crystal & symmetry & case & theory & result \\
\hline
rhombohedral Mn2ZrTiO6 & R3, no. 146 & +0.75% biaxial strain in the (0001) plane & SevenNet-0 (machine-learned potential) & cell volume per atom 12.1 Å³/atom \\
CdI2-type MgBr2 & P-3m1, no. 164 & - & r2SCAN+D4 & cell volume per atom 26.8 Å³/atom \\
orthorhombic BaSrHfTiO6 & Pmm2, no. 25 & - & HSE06 & theoretical band gap 4.03 eV \\
orthorhombic ordered Sc0.75Ga0.25N & Cmmm, no. 65 & - & PET-MAD-S 1.6 (machine-learned potential) & E_f -1.69 eV/atom \\